DFT (r2SCAN) gives rhombohedral LiScPb2O6 in R3 an a of 5.461 Å and a unit-cell parameter c of 14.58 Å. hybrid DFT (HSE06) gives Sn_Si in tetragonal HfNi4Si2 in P42/mnm (1 in 8) a D(E) averaged from about 0.4 eV below to about 0.4 eV above E_F of 0.499 states/eV per atom. HISS predicts that the (100) surface of BaPdSi3 in I4mm (6.6 Å film) has a calculated E_g of 0.00 eV. DFT-LDA gives Au substituting for Pt in L12 Fe3Pt in Pm-3m (1 in 8) a D(E) averaged from about 0.4 eV below to about 0.4 eV above E_F of 1.348 states/eV per atom, a degree of spin polarisation around E_F of -29.02 %, a cell spin magnetic moment of 64.39 μ_B and a maximum spin magnetic moment on a single atom of 2.622 μ_B. r2SCAN+rVV10 predicts that neutral H_i in rhombohedral Pd3Se8 in R-3 (44-atom cell) has a D(E) averaged from about 0.4 eV below to about 0.4 eV above E_F of 0.540 states/eV per atom. r2SCAN+D3(BJ) gives the (100) orthorhombic ordered Cd0.6Hg0.4Se0.2Te0.8 surface in Imm2 (9.1 Å film) a γ_surf of 0.32 J m⁻². DFT (r2SCAN) predicts that the (100) orthorhombic In2GaAs3 surface in Cmc21 (12.3 Å film) has a conduction band minimum below the vacuum level of 4.03 eV. SevenNet-0 (machine-learned potential) gives the (101) tetragonal DyAgSb2 surface in P4/nmm (7.9 Å film) a γ_surf of 0.62 J m⁻².